DFT results

WMo (Cmmm) was studied in DFT (PBEsol), where its longest distance from W to its first shell of neighbours equals 2.725 Å. Ba2WVO6 (Fm-3m) was studied in r2SCAN meta-GGA, where its largest spin moment on one atom equals 2.350 μB. Within PET-OMat-S+D3(BJ) (machine-learned potential), MgCd3Zn2S6 (P3m1) ((0001) plane strained biaxially by -2%) is found to have an energy relative to the unstrained cell of 6.076 meV/atom and a mean in-plane stress, positive in tension of -2.177 GPa. Within LAK, SnAl2 (I4/mmm) (lattice parameters set to GaAl2 values) is found to have a density of states within about 0.2 eV of the Fermi level of 0.386 states/eV per atom. Within DFT-LDA, a sheet of VTeSe is found to have a lowest optical phonon at the zone centre (negative if imaginary) of 106.8 cm⁻¹. Within DFT (PBE), Li2MgPb (P63/mmc) is found to have a formation energy of -0.23 eV/atom. Within DFT-LDA, NbSSe (R3m) is found to have a density of states within about 0.2 eV of the Fermi level of 0.842 states/eV per atom and a mean Fermi velocity of 2.550 10⁵ m/s. ordered W0.5Mo0.5S1.5Te0.5 (P3m1) ((0001) plane strained biaxially by -1.5%) was studied in PBE+D3(BJ), where its lattice constant a equals 3.183 Å, its lattice constant c equals 12.51 Å, its density equals 7.615 g/cm³, its mean distance to the nearest neighbour equals 2.453 Å, its shortest distance from S to its first shell of neighbours equals 2.397 Å and its longest distance from S to its first shell of neighbours equals 2.409 Å.